[r²SCAN shifted to the HSE06 gap] U₃BaRb₄O₁₂ (Im3̄m): refractive index extrapolated to infinite wavelength = 1.95, ε_inf = 3.82, index of refraction at 589 nm = 2.01, νd = 23, photon energy at which the direct absorption coefficient reaches 1 μm⁻¹ = 4.07 eV, calculated absorption onset relative to the band gap = 0.23 eV